| crystal | symmetry | system | method | result |
|---|---|---|---|---|
| monoclinic ordered W0.75Mo0.25 | No. 12 | neutral Mo vacancy, 32-atom cell | DFT (LDA) | density of states within about 0.4 eV of the Fermi energy 0.536 states/eV per atom |
| Ca2ZnSn | P4/mmm | - | DFT-r2SCAN | density of states within about 0.4 eV of the Fermi energy 0.390 states/eV per atom |
| Pt6Cu5Al | C2/m | Co substituting for Cu (site 3 of 3), 1 in 15 | r2SCAN+rVV10 | density of states within about 0.4 eV of the Fermi energy 0.545 states/eV per atom; spin polarization near the Fermi level -8.18 %; net spin magnetisation per cell 2.913 Bohr magnetons; largest atomic spin magnetic moment 2.258 Bohr magnetons |
| monoclinic NbW3S3Se5 | No. 8 | - | optB88-vdW | density of states within about 0.4 eV of the Fermi energy 0.312 states/eV per atom |